crystal, space group, case, theory, remark, formation energy [eV/atom]
La5As2P2Sb, C2/m, -, PBEsol, -, -1.47
Pt4S3Se3Te2, Cm, "sheet, 1 layer", r2SCAN+SOC, doubtful: it includes the strain energy of another functional's geometry, -0.39